Ga2Al2TeSe5 [#1] was studied in PBEsol, where its electron effective mass equals 0.22 m_0.

Al3Ga5P3As4Sb [Pm] was studied in PBEsol, where its electron effective mass equals 0.08 m_0.

Within TASK, AsSeI [P21/m] is found to have an electron effective mass of 0.29 m_0.

Within LDA, Rb5InC2O6F2 [Pm] (remark: doubtful) is found to have an electron effective mass of 1.12 m_0.

LaInF6 [#225] was studied in HSE06, where its electron effective mass equals 0.68 m_0.

Within r²SCAN, Cu2MgSiSe2Te2 [#5] is found to have an electron effective mass of 0.16 m_0.

Cs2Ag2ZnHgSe4 [#21] was studied in rMS-RPBEl, where its electron effective mass equals 0.19 m_0.

MgGaAlSeSTe2 [#1] was studied in PBEsol (remark: doubtful: two programs disagree under PBEsol), where its electron effective mass equals 0.22 m_0.

Within PBEsol, LaAgSe2 [#10] is found to have an electron effective mass of 0.51 m_0.

Within rVV10, HfZrSnS6 [#8] is found to have an electron effective mass of 0.62 m_0.

Within r²SCAN, InAl3AsSb3 [#160] is found to have an electron effective mass of 0.09 m_0.

Ba2MgS3 [#164] was studied in LDA, where its electron effective mass equals 0.44 m_0.

Within r²SCAN+rVV10, CaSr2Br6 [#166] (remark: doubtful) is found to have an electron effective mass of 0.35 m_0.

ScMoN3 [#63] was studied in mBEEF, where its electron effective mass equals 0.72 m_0.

Within LDA, Sr2InO3H [#107] is found to have an electron effective mass of 0.51 m_0.

Within HSE06, Li3AlP2 [#72] is found to have an electron effective mass of 0.66 m_0.